| compound | symmetry | theory | polycrystalline longitudinal sound velocity [km/s] | S-wave velocity VS of the polycrystalline aggregate [km/s] | ΘD (elastic) [K] |
|---|---|---|---|---|---|
| HfVO4 | P2/c | r²SCAN+U, from the elastic constants | 6.96 | 3.62 | 552 |
| Cs2Te3 | Cmc21 | r²SCAN, from the elastic constants | 2.06 | 1.19 | 108 |
| Cd₄MnTe₅ | I4̄ | r²SCAN, from the elastic constants | 3.27 | 1.58 | 161 |
| ZnBe₂Te₃ | Cc | r²SCAN+rVV10, from the elastic constants | 4.44 | 2.59 | 294 |
| LiAlS₂ | I4̄2d | r²SCAN, from the elastic constants | 6.32 | 3.45 | 419 |
| MgHg₂CdS₄ | I4̄2m | r²SCAN, from the elastic constants | 3.82 | 1.72 | 195 |
| MgCrO4 | Cmcm | r²SCAN, from the elastic constants | 6.50 | 3.86 | 551 |
| scheelite-type NaTcO₄ | - | r²SCAN, from the elastic constants | 3.81 | 2.09 | 290 |